## MgLaZnIn2 (I-4m2)
PBEsol results
in-plane ρλ product: 23.33 10⁻¹⁶ Ω m²
out-of-plane (c-axis) ρλ product: 32.01 10⁻¹⁶ Ω m²
Hill-averaged Poisson ratio: 0.267
polycrystalline P-wave velocity: 4.015 km s⁻¹
transverse wave speed c_T in a polycrystalline solid: 2.263 km s⁻¹
Debye temperature (elastic): 259.8 K

## PtPdAgGa (P4mm, No. 99), using the PtPdAgAl cell parameters
r2SCAN results
in-plane ρλ product: 12.96 10⁻¹⁶ Ω m²
out-of-plane (c-axis) ρλ product: 9.547 10⁻¹⁶ Ω m²